Calculated properties

bare NiAl(110), surface Ni atom (bonded to 6 Al and 3 Ni, and to S of the adsorbate; 0.1 Å below the adsorbate-free surface's top heavy atom; one of 2 alike) beside reacted COS (split into CO (on Ni) and S (on Al and Ni)), coverage 1.08 per nm² by r²SCAN+rVV10 (remark: other products may be lower) → smallest bond length d(Ni–Al) 2.35 Å, Ni-Al bond length (max) 2.57 Å, minimum Ni–Ni bond length 2.73 Å, max. Ni-Ni bond distance 2.79 Å, d(Ni–S_ads) 2.25 Å